Calculated properties

With r2SCAN, we obtain for rock-salt ZnS (Fm-3m) (started as R-3m) an energy relative to wurtzite of 311.6 meV/atom.
With LDA, we obtain for GaSb (I-4m2, #119) (remark: doubtful: it includes the strain energy of another functional's geometry) an energy relative to wurtzite of 135.1 meV/atom.